HSE06 predicts that a fluorine–sulfur defect pair (F_i–S_O) in monoclinic HfO2 (space group No. 14) (lowest-energy configuration for each charge state) (remark: not checked against measurements) has a lowest of the three principal elastic dipole components, charge +1, Fermi level pinned to the VBM (positive = lattice dilation) of 8.7 eV, an intermediate principal value of the elastic dipole tensor (positive = expansive) for charge state +1, Fermi level at the VBM of 19.2 eV and a largest elastic dipole eigenvalue at charge +1, Fermi energy at the valence-band maximum (positive if the lattice expands) of 24.4 eV.